Crystal & System & Functional & Remark & Result \\
\hline
5-layer stack of WSe2 in AbA CaC AbA BcB CaC stacking & sites lettered from the bottom, anions in capitals & HSE06 on r2SCAN+rVV10 geometries & not checked against measurements & CB edge position (0.56 of the way from the zone centre to K) vs. top vacuum level -3.689 eV; CBM weight on layer 1 from the bottom 13 %; CBM weight on layer 2 from the bottom 39 %; CBM weight on layer 3 from the bottom 32 %; CBM weight on layer 4 from the bottom 13 %; CBM weight on layer 5 from the bottom 3 % \\
5-layer stack of BN in Ab Ca Ab Ca Ac stacking & sites lettered from the bottom, anions in capitals & HSE06 on r2SCAN+rVV10 geometries & not checked against measurements & CBM at M vs. vacuum (top surface) -0.976 eV; CBM weight on layer 1 from the bottom 6 %; CBM weight on layer 2 from the bottom 17 %; CBM weight on layer 3 from the bottom 45 %; CBM weight on layer 4 from the bottom 25 %; CBM weight on layer 5 from the bottom 8 % \\
5-layer stack of WS2 in AbA BcB CaC BcB CaC stacking & sites lettered from the bottom, anions in capitals & r2SCAN+rVV10 & not checked against measurements & E_CBM(K) − E_vac (top side) -4.096 eV; CBM weight on layer 1 from the bottom 100 %; CBM weight on layer 2 from the bottom 0.00 %; CBM weight on layer 3 from the bottom 0.00 %; CBM weight on layer 4 from the bottom 0.00 %; CBM weight on layer 5 from the bottom 0.00 % \\
5-layer stack of MoS2 in AbA BaB AcA CaC AcA stacking & sites lettered from the bottom, anions in capitals & rev-vdW-DF2 with spin-orbit coupling & not checked against measurements & CB edge position (0.53 of the way from the zone centre to K) vs. top vacuum level -4.637 eV; CBM weight on layer 1 from the bottom 15 %; CBM weight on layer 2 from the bottom 39 %; CBM weight on layer 3 from the bottom 27 %; CBM weight on layer 4 from the bottom 14 %; CBM weight on layer 5 from the bottom 5 % \\